DFT results

| Formula | Space group | System | Theory | Remark | Result |
|---|---|---|---|---|---|
| trimolybdenum silicide | Pm-3n | isolated [100] nanowire with a diameter of 0.78 nm, made, 16 atoms per repeat, as Mo12Si4 | PBEsol on rescaled r2SCAN geometries | - | g(EF), electronic density of states per atom at the Fermi level 1.22 states/(eV atom) |
| polar Pca2₁ HfO2 with cation-site fractions of 6.25% Sc and 3.12% Mo | - | stress-free, one quasi-random Hf29Sc2MoO64 cell, uniform polarization reversal with the polar and spacer layers swapping roles | DFT (PBEsol) | not checked against measurements; another path to the same state is lower | ferroelectric switching barrier 79.6 meV per formula unit |